Simulation summary

[r²SCAN] wurtzite GaN (P63mc), Mo substituting for Ga, 1 in 18: lattice parameter a = 3.206 Å, c = 5.203 Å, mean dopant-site bond length (CN = 4) = 2.022 Å, volume change per atom = 1.806 %
[GGA-PBEsol] In1 Pb1 Pd1 (Ima2): mean atomic volume = 21.3 Å^3/atom
[GGA-PBEsol] perovskite CsCaH3: bulk modulus B = 25 GPa
[rev-vdW-DF2] B2 Ti1 W1(010) surface (Pmc21), 4.5 Å film: calculated band gap = 0.00 eV